- amorphous InGaZnO<sub>4</sub> cooled from the melt at 3 K/ps, O atom (bonded to 1 In, 2 Ga and 1 Zn at 1.90 to 2.39 Å), defect-free, quenched sample 8: r2SCAN (remark: such values missed their lab check; a learned potential made the glass) ¹⁷O quadrupole coupling C_Q (eQV_zz/h) -2.02 MHz, η<sub>Q</sub> 0.71